[SevenNet-l3i5 (machine-learned potential)] Co3Ir [P-6m2]: volume = 12.2 Å³ per atom
[optB88-vdW] 2H-silicon carbide [P6_3mc], Ga dopant on a Si site, -0.75% (0001) epitaxial strain, dopant fraction 1/18 (remark: doubtful: it includes the strain energy of another functional's geometry): ΔE_sub = 2.54 eV
[PET-OMAD-S (machine-learned potential)] MoS3TeW [P3m1], neutral missing Te atom, pure-element reservoirs, 24-atom supercell (remark: doubtful: it includes the strain energy of another functional's geometry): defect formation enthalpy ΔHf = 1.73 eV
[LDA+SOC] half-Heusler magnesium silver antimonide: D(E) averaged from about 0.4 eV below to about 0.4 eV above EF = 0.162 states/eV per atom
[r²SCAN] Bi3Ga3InP [R3m] (remark: doubtful: it includes the strain energy of another functional's geometry): ΔEf = -0.07 eV/atom
[vdW-DF-cx] MoNbS4 [Cm] (remark: doubtful): D(E) averaged from about 0.4 eV below to about 0.4 eV above EF = 0.439 states/eV per atom
[MACE-MPA-0 (machine-learned potential)] GeO8SiSn2 [Imm2]: Hill-averaged shear modulus GH = 94.01 GPa, isotropic Young's modulus in the Voigt–Reuss–Hill (VRH) scheme = 242.3 GPa
[PBE] CN8Si5 [I-4], neutral missing Si atom (site 2 of 2), pure-element reservoirs, 56-atom supercell (remark: doubtful: it includes the strain energy of another functional's geometry): defect formation enthalpy ΔHf = 9.42 eV
[PBE] NTiW [P3m1], (11-20) face, d_slab = 6.0 Å: D(E) averaged from about 0.2 eV below to about 0.2 eV above EF = 0.682 states/eV per atom
[PBEsol] A-gadolinium oxide, (0001) face, d_slab = 17.5 Å: surface energy = 0.86 J m⁻²
[PET-OMat-S (machine-learned potential)] BrCl3Cs2Li2 [P-4m2]: highest zone-center phonon frequency of the computed cell = 366.2 cm-1
[PBE+D3(BJ)] Ga15FeSe16 [P3m1]: largest single-site spin moment (m_max) = 2.819 μB
[SevenNet-l3i5 (machine-learned potential)] lithium iron arsenide [P4/nmm], (100) face, d_slab = 9.3 Å: surface energy = 0.84 J m⁻²
[LDA] B2CoNi3 [Fmm2]: D(E) averaged from about 0.2 eV below to about 0.2 eV above EF = 0.776 states/eV per atom, spin polarization ratio near the Fermi energy = -13.49 %, largest single-site spin moment (m_max) = 0.429 μB
[LDA] beta-nickel diarsenide, (010) face, d_slab = 5.8 Å: D(E) averaged from about 0.2 eV below to about 0.2 eV above EF = 0.815 states/eV per atom
[RPBE] CoTi3 [Pm-3m]: volume = 15.5 Å³ per atom